Cs3NpCl6 (C2/m, monoclinic)
functional: r2SCAN+U
cesium 5p occupation number per atom: 6.0
occupied Cs 5p band centre relative to the VBM: -8.30 eV
neptunium 6d occupation number per atom: 1.7
neptunium 5f occupation number per atom: 4.2
occupied Np 5f band centre relative to the VBM: -0.28 eV
chlorine 3p occupation number per atom: 5.6

C15H12BrNO (P2_1, monoclinic)
functional: hybrid DFT (HSE06)
computed smallest direct gap: 2.62 eV
bandgap calculated with spin–orbit coupling (SOC): 2.62 eV

LaScSi (P4/nmm, tetragonal)
functional: DFT (r2SCAN)
real permittivity ε′ at 633 nm: 11
imaginary part of the relative permittivity at 633 nm: 18

K2PbCeBr8 (P2/m, monoclinic)
functional: r2SCAN+rVV10
Ce–Br nearest-neighbor distance: 2.77 Å
Pb–Br nearest-neighbor distance: 2.90 Å
K–Br nearest-neighbor distance: 3.13 Å

PaRuPH (P4/nmm, tetragonal)
functional: DFT (r2SCAN)
ρλ along the worst axis: 20.8 ×10⁻¹⁶ Ω m²

SrMg3Rh2 (P6/mmm, hexagonal)
functional: DFT (r2SCAN)
bulk elastic modulus: 65 GPa

Mn3Cr3Se8 (R-3m, rhombohedral)
functional: DFT (r2SCAN)
magnetization M: 1.6 μB per atom

C13H10CdFNO5 (P-1)
functional: r2SCAN+rVV10
electric field gradient Vzz at F: 27.3 ×10²¹ V/m²
quadrupole asymmetry parameter for fluorine: 0.17

Rb3AmO4 (P2/c, monoclinic)
functional: DFT (r2SCAN)
E_above_hull: 0.0 meV/atom
cohesion energy: 4.03 eV/atom
density: 5.92 g/cm³
formation enthalpy with spin-orbit coupling: -2.122 eV/atom

La2NiIrO6 (P-1, triclinic)
functional: r2SCAN+U
enthalpy of formation: -2.5 eV/atom

Ti2Se9 (P-1)
functional: r2SCAN+rVV10
⟨V_Bader⟩(Ti): 9.4 Å^3
⟨V_Bader⟩(Se): 28.9 Å^3

C19H17NS2 (P-1, triclinic)
functional: r2SCAN+rVV10
electron effective mass m*: 3.30 m0

NaUSiO5 (C2/c)
functional: r2SCAN+U
uranium 6d occupation number per atom: 1.6
occupied U 6d band centre relative to the VBM: -4.09 eV
uranium 5f occupation number per atom: 2.5
occupied U 5f band centre relative to the VBM: -1.55 eV
silicon 3p occupation number per atom: 0.9
occupied Si 3p band centre relative to the VBM: -4.65 eV

NdMn2Si2 (I4/mmm, tetragonal)
functional: DFT (r2SCAN)
ρλ along the worst axis: 25.6 ×10⁻¹⁶ Ω m²

Na5IO4Cl2 (Amm2)
functional: DFT (r2SCAN)
DOS effective mass md* of the conduction band: 5.9 m0
effective DOS Nc (T = 300 K): 3.6e+20 cm⁻³
energy separation between the two lowest conduction bands: 0.95 eV
mh*: 14 m0
hole DOS effective mass: 10 m0
Nv at 300 K: 8.3e+20 cm⁻³

Ni9Zn2Sb (P4/mmm, tetragonal)
functional: DFT (r2SCAN)
elastic modulus c11: 256 GPa
elastic modulus c12: 158 GPa
elastic modulus c13: 160 GPa
elastic modulus c33: 244 GPa
elastic modulus c44: 120 GPa
elastic modulus c66: 114 GPa

YbZrSi2O7 (C2, monoclinic)
functional: DFT (r2SCAN)
computed SOC-corrected minimum direct gap: 0.28 eV

K2La(NO3)5·2H2O (Fdd2)
functional: r2SCAN + spin-orbit coupling
valence-band spin-splitting energy: 0.00 meV
spin splitting of the conduction band: 1 meV

Sc4IrPd2 (R-3m, rhombohedral)
functional: DFT (r2SCAN)
DOS at the Fermi level (SOC included): 0.38 per eV per atom

Nb2WMo (F-43m, cubic)
functional: DFT (r2SCAN)
bandgap calculated with spin–orbit coupling (SOC): 0.00 eV

CaZnGa2Al (I-4m2, tetragonal)
functional: DFT (r2SCAN)
remark: metallic, and in good metals electrons carry most of the heat
K/μ: 1.28
speed of longitudinal sound waves: 5.42 km/s
sound velocity vT (shear mode): 3.36 km/s
mean acoustic wave velocity: 3.70 km/s
TD: 412 K
κL,min: 0.95 W m⁻¹ K⁻¹

CaZnNp2O8 (Cmmm, orthorhombic)
functional: r2SCAN shifted to the HSE06 gap
refractive index along the a axis at 589 nm: 2.27
refractive index at 589 nm for light polarized along b: 1.98
c-axis refractive index at 589 nm: 2.35

Ti3Ni12Sn (P4/mmm, tetragonal)
functional: DFT (r2SCAN)
titanium 3d occupation number per atom: 2.9
Ti 3d-band center vs. EF (occupied states): -2.96 eV
nickel 3d occupation number per atom: 8.9
Ni 3d-band center vs. EF (occupied states): -2.24 eV
tin 5s occupation number per atom: 1.5
Sn 5s-band center vs. EF (occupied states): -8.85 eV

NaV3O6(SO4)2 (R32, rhombohedral)
functional: DFT (r2SCAN)
electron effective mass m*: 6.90 m0

CeMgZn2 (Fm-3m, cubic)
functional: DFT (r2SCAN)
interband ε2 at 0.5 eV: 24
interband ε2 at 0.75 eV: 19
interband ε2 at 1 eV: 29
interband ε2 at 1.25 eV: 41
interband ε2 at 1.5 eV: 39
interband ε2 at 2 eV: 15

Ag2TeSe3 (Cc, monoclinic)
functional: r2SCAN+rVV10
free-carrier plasma frequency: 0.70 eV
rms band velocity at the Fermi level: 3.03 ×10⁵ m/s
product of resistivity and mean free path: 327 ×10⁻¹⁶ Ω m²
lowest Drude plasma frequency: 0.37 eV
max. plasma freq.: 0.83 eV
electrical resistivity times electron mean free path (ρ·λ) for transport along the best axis: 239 ×10⁻¹⁶ Ω m²

Ba2HfSeS3 (Immm, orthorhombic)
functional: r2SCAN+rVV10
pressure derivative of the band gap: -22.2 meV/GPa
computed V(dE_g/dV): 1.35 eV
computed dE_g^dir/d ln V: 2.45 eV
inverse volume compressibility: 60.7 GPa

EuNiIn2 (Cmcm, orthorhombic)
functional: DFT (r2SCAN)
absorption cross section per particle volume (C_abs/V) for a small sphere immersed in water, 400 to 700 nm: 16 μm²/μm³
absorption cross section per particle volume (C_abs/V) for a small sphere immersed in water, 700 to 1350 nm: 6.6 μm²/μm³

potassium tetracyanothallate(III) (I4_1/a, tetragonal)
functional: DFT (r2SCAN)
K/μ: 2.60
speed of longitudinal sound waves: 2.37 km/s
sound velocity vT (shear mode): 1.20 km/s
mean acoustic wave velocity: 1.34 km/s
TD: 146 K
κL,min: 0.35 W m⁻¹ K⁻¹

Rb2CdPb (Cmcm, orthorhombic)
functional: DFT (r2SCAN)
enthalpy of formation: -0.3 eV/atom

SrCaFeO4 (I4mm)
functional: r2SCAN+U
elastic modulus c11: 229 GPa
elastic modulus c12: 70.4 GPa
elastic modulus c13: 91.6 GPa
elastic modulus c33: 242 GPa
elastic modulus c44: 69.8 GPa
elastic modulus c66: 80.1 GPa

Sc4SbAsTe2 (P2/m, monoclinic)
functional: DFT (r2SCAN)
DOS at the Fermi level (SOC included): 0.52 per eV per atom